First-principles data

1. CaCo<sub>2</sub>RhB<sub>2</sub> (space group #65): DFT-r2SCAN formation energy -0.36 eV/atom
2. TiTa<sub>2</sub>Co<sub>4</sub>RuB<sub>2</sub> (space group #127): DFT-r2SCAN volume 11.7 Å³/atom